DFT results

rVV10 run on ReWS₄ (space group Pmmn, no. 59), 2D sheet, 1-layer finished: cleavage energy = 0.50 J/m²
DFT-HSE06 run on ordered Cd₀.₂₅Zn₀.₇₅Se₀.₂₅Te₀.₇₅ (space group R3m, no. 160), Bi dopant on a Te site (Bi_{Te}) (site 3 of 3), 1 out of 12 (remark: doubtful: a missing or small moment may come from starting with too little spin, or none) finished: calculated widest gap near the Fermi level = 1.080 eV, calculated gap between filled and empty levels = 0.000 eV, net spin moment of the cell = 0.000 μB, largest spin moment on one atom = 0.000 μB
HSE12s run on Zr₅S₂ (space group P-1, no. 2), neutral vacancy on the Zr sublattice (V_{Zr}) (3-fold site), supercell of 28 atoms finished: density of states within about 0.4 eV of the Fermi level = 0.587 states/eV per atom
MS-B86bl run on In₃PAs₂(10-10) surface (space group P-3m1, no. 164), slab thickness = 10.2 Å (remark: doubtful) finished: density of states within about 0.2 eV of the Fermi level = 0.489 states/eV per atom
SevenNet-l3i5 (machine-learned potential) run on NiCa₆Sb₂ (space group P-62m, no. 189) finished: energy of formation = -0.62 eV per atom
DFT-PBEsol run on Ba6Sn3AlIn2 (space group Cm) finished: density of states within about 0.4 eV of the Fermi level = 0.680 states/eV per atom, energy of mixing from Ba2SnAl and Ba2SnIn in the R3m structure = 0.716 meV/atom
DFT-HSE06 run on AuYBa₂O₆ (space group Fm-3m, no. 225), neutral vacancy on the Y sublattice (V_{Y}), supercell of 40 atoms finished: calculated widest gap near the Fermi level = 1.644 eV, calculated gap between filled and empty levels = 1.180 eV, net spin moment of the cell = 3 μB, largest spin moment on one atom = 0.362 μB
vdW-DF3-opt1 run on NiAs-type TiSe (space group P6₃/mmc, no. 194) finished: density of states within about 0.4 eV of the Fermi level = 0.649 states/eV per atom